DFT results

r²SCAN predicts that the (112) facet of AsNb [I4_1md, #109] has a surface energy of 1.92 J/m². r2SCAN+rVV10 gives the (210) facet of F6NaP [Fm-3m, #225] a surface energy of 0.25 J/m². r2SCAN+rVV10 gives the (20-1) facet of AlCuSeTe [Cc, #9] a surface energy of 0.55 J/m². r2SCAN+rVV10 gives the (11-2) facet of SSeTl [C2/c, #15] a surface energy of 0.27 J/m². r2SCAN+rVV10 gives the (01-12) facet of LiS2Sn [R-3m, #166] a surface energy of 0.35 J/m². r²SCAN predicts that the (221) facet of B2V3 [P4/mbm, #127] has a surface energy of 3.87 J/m². r²SCAN predicts that the (0001) facet of CsPt2S3 [R-3m, #166] has a surface energy of 0.13 J/m². r²SCAN gives the (310) facet of CoFe8 [I4/mmm, #139] a surface energy of 2.61 J/m². r²SCAN predicts that the (101) facet of CoLa3Si2 [Pnma, #62] has a surface energy of 0.69 J/m². r²SCAN gives the (101) facet of AgO2Pt [P2/m, #10] a surface energy of 1.16 J/m². r²SCAN predicts that the (0001) facet of Fe6Ge6Li [P6/mmm, #191] has a surface energy of 1.28 J/m². r²SCAN gives the (111) facet of GdLa3O [Pm-3m, #221] a surface energy of 0.82 J/m². r²SCAN predicts that the (111) facet of B3CoMn [Cmcm, #63] has a surface energy of 2.02 J/m². r²SCAN predicts that the (10-1) facet of Li3O4Sb [P2/c, #13] has a surface energy of 0.91 J/m². r²SCAN gives the (10-17) facet of BaI3Rb [R-3, #148] (remark: perhaps lowered by a distortion) a surface energy of 0.13 J/m². r²SCAN predicts that the (311) surface of CoAl2 [Fd-3m] (no spin) has a surface energy of 1.99 J/m².